Calculated properties

According to PBEsol, ScNbGe(001) in P4/nmm (14.8-Å-thick slab) has an E$_{vac}$ − E$_F$ of 2.7 eV. According to r²SCAN+D3(BJ)-ATM, KRh$_2$P$_2$(100) in I4/mmm (7.8-Å-thick slab) has an E$_{vac}$ − E$_F$ of 4.3 eV. At the PBEsol level, the (101) surface of U2Cu4As5 in I4/mmm (3.9 Å film) shows an E$_{vac}$ − E$_F$ of 4.7 eV. According to HSE06, the (11-20) surface of hcp Sn in P63/mmc (10.1 Å film) has an E$_{vac}$ − E$_F$ of 4.0 eV. Measurements on Sn (I41/amd) find a work function of 4.3 eV (clean surface).